First-principles data

Compound; System; Theory; Remark; Rhodium Bader net charge at a total defect charge of 0 [e]
c-boron nitride; Rh_B center; r²SCAN; this charge state isn't settled; 0.92